We ran HSE on Li2CrO3 [C2/m] and found that its formation energy per atom is -2.09 eV/atom.

When CuAlSn2P4 [I-4] is calculated with r²SCAN+rVV10, the m_e* is 0.36 m₀.

When YAlGe [Cmcm] is calculated with r²SCAN, the formation energy per atom is -0.72 eV/atom.

We ran HSE on ZnGaSiN3 [Cc] and found that its magnetic moment is 0.00 Bohr magnetons per atom.